Computed values

Within r2SCAN+rVV10//rev-vdW-DF2, the reaction Ir(cyclo[CCH2CH2CHCHCH2CH2CH])(Cp)* → Ir(Cp)* + cyclo[CCH2CH2CHCHCH2CH2CH]* on Ir(100) (remark: the same calculation in rev-vdW-DF2 missed its lab check; an adsorbate's ring lies on the surface, and has nearly left its metal; the saddle is mainly another motion than the bond's breaking; further bonds break past the saddle) is found to have an activation barrier from the adsorbed reactant of 1.11 eV. H₂O* → OH* + H* on Mo(321) precovered with 10.8 F/nm² (1.11 nm² cell) was studied in optB88-vdW//rev-vdW-DF2 (remark: the same calculation in rev-vdW-DF2 missed its lab check on clean surfaces' barriers; the barrier may be too high, as the path starts above the reactants' lowest state; the layer rearranges into a higher form than its reference, and a lower one may exist), where its activation barrier from the adsorbed reactant equals 0.85 eV, its reverse activation barrier from the separately adsorbed products equals 1.61 eV and its energy of the transition state relative to the gas-phase reactant equals 0.36 eV. the reaction Ti(N(CH3)2)4* → Ti(N(CH3)2)3* + N(CH3)2* on Si-terminated C54-TiSi2(111) precovered with 8.8 Si per nm² (1.82 nm² cell) was studied in RPBE//rev-vdW-DF2 (remark: the barrier may be far too high, as the path may not begin at the reactant's lowest pose; the search may have missed a lower arrangement of the layer; the reactant is unbound in this method, so this means little), where its activation barrier from the adsorbed reactant equals 1.00 eV. Within r2SCAN+rVV10//rev-vdW-DF2, the reaction AlH(iPr-amd)* → AlH* + iPr-amd* on Al-terminated NiAl(100) (iPr-amd: N,N'-diisopropylacetamidinate) (remark: the same calculation in rev-vdW-DF2 missed its lab check; the barrier may be too low, as DFT didn't follow the whole path) is found to have an activation barrier from the adsorbed reactant of 0.93 eV. Within optB88-vdW//rev-vdW-DF2, the reaction CH₃NC(CH₂)NCH₂* → CH₃NC(CH₂)N* + CH₂* on Al/Cu-terminated η2-CuAl(001) (axes b < c < a) (remark: the same calculation in rev-vdW-DF2 missed its lab check) is found to have an activation barrier from the adsorbed reactant of 1.46 eV. Within RPBE//rev-vdW-DF2, Al–Cp bond cleavage in CpAl(CH₃CH(CH₂)CH₃)2* yielding Al(CH₃CH(CH₂)CH₃)2* and surface-bound Cp on the Al/Ru termination of RuAl(110) (remark: an adsorbate's ring lies on the surface, and has nearly left its metal) is found to have an activation barrier from the adsorbed reactant of 0.09 eV. the reaction RhCp(CO)2* → Rh(CO)2* + (Cp)* on Rh(211) precovered with 11.2 H per nm² (1.78 nm² cell) was studied in rev-vdW-DF2 (remark: this method missed its lab check on clean surfaces' barriers; an adsorbate's ring lies on the surface, and has nearly left its metal; only an estimate, as no saddle converged), where its activation barrier from the adsorbed reactant equals 0.67 eV. Within r2SCAN+rVV10//rev-vdW-DF2, the reaction Ni(Me-amd)2* → Ni(Me-amd)* + Me-amd* on Ni/Si-terminated NiSi(111) precovered with 7.8 Ni per nm² (1.54 nm² cell, Me-amd: N,N'-dimethylacetamidinate) (remark: the same calculation in rev-vdW-DF2 missed its lab check on clean surfaces' barriers; the surface itself rearranges; the saddle has no imaginary mode on a rigid slab) is found to have an activation barrier from the adsorbed reactant of 0.41 eV. the conversion of one adsorbed N₂H₄ to 2 adsorbed NH₂ species on the ruthenium (0001) surface precovered by CH₂CHCHCH₂ at an areal density of 2.0 per nm² (1.02 nm² cell) was studied in rev-vdW-DF2 (remark: this method missed its lab check on clean surfaces' barriers), where its activation barrier from the adsorbed reactant equals 0.39 eV, its reverse activation barrier from the separately adsorbed products equals 2.28 eV and its energy of the transition state less that on the clean surface, both relative to the gas equals 0.62 eV. the reaction Al(EtCp)* → Al* + (EtCp)* on Al-terminated Ni2Al3(10-11) was studied in r2SCAN+rVV10//rev-vdW-DF2 (remark: the same calculation in rev-vdW-DF2 missed its lab check; DFT didn't follow the whole path), where its activation barrier from the adsorbed reactant equals 0.83 eV and its energy of the transition state relative to the gas-phase reactant equals -1.30 eV. Within RPBE//rev-vdW-DF2, dissociation of adsorbed SiH₃CH₃ into SiH₂CH₃* and H* on Si-terminated Mo₃Si(110) bearing 3.7 N(CH₃)₂ per nm² (1.35 nm² cell) (remark: the layer rearranges into a higher form than its reference, and a lower one may exist; the search may have missed a lower arrangement of the layer) is found to have an activation barrier from the adsorbed reactant of 0.30 eV, a reverse activation barrier from the separately adsorbed products of 0.28 eV, an energy of the transition state relative to the gas-phase reactant of -0.07 eV and an energy of the transition state less that on the clean surface, both relative to the gas of 0.37 eV. the reaction Si(CH3)(OC(CH3)(CHC(CH3)(O)))* → acac* + SiCH3* on Pt(111) (acac: acetylacetonate) was studied in optB88-vdW//rev-vdW-DF2 (remark: the same calculation in rev-vdW-DF2 missed its lab check), where its activation barrier from the adsorbed reactant equals 0.94 eV. Within RPBE//rev-vdW-DF2, the conversion of adsorbed Hf(NH₂)F to adsorbed Hf(HF)(NH) on the Hf/N-terminated HfN(100) surface (remark: the path's real top is probably higher; probably too high; only an estimate, as no saddle converged; a reactant or product has no intact minimum) is found to have an activation barrier from the adsorbed reactant of 2.64 eV. Within optB88-vdW//rev-vdW-DF2, the reaction Si2Cl6* → 2 SiCl3* on Si-terminated tetragonal MoSi2(112) precovered with 1.8 C6H6 per nm² (1.65 nm² cell) (remark: the same calculation in rev-vdW-DF2 missed its lab check on clean surfaces' barriers; only an estimate, as no saddle converged; further bonds break past the saddle) is found to have an activation barrier from the adsorbed reactant of 1.07 eV and an energy of the transition state relative to the gas-phase reactant of 0.09 eV. H transfer to the surface (Si₃H₈* → SiH₃SiH₂SiH₂* + H*) on the Si-terminated (112) slab of tetragonal WSi₂ with a preadsorbed Cl layer of 8.0 atoms nm⁻² (1.24 nm² cell) was studied in rev-vdW-DF2 (remark: this method missed its lab check on clean surfaces' barriers; the surface itself rearranges; the layer rearranges into a lower form than its reference; the layer has a lower arrangement that the search missed; counts from the reactant's rearranged layer; the top may be too high, as its layer is in a higher form than the reactant's; may include a further rebuilding of the surface), where its activation barrier from the adsorbed reactant equals 0.71 eV. the reaction CH2CHCH2* → CH2CHCH* + H* on N/Ti-terminated TiN(100) was studied in RPBE//rev-vdW-DF2, where its activation barrier from the adsorbed reactant equals 1.96 eV.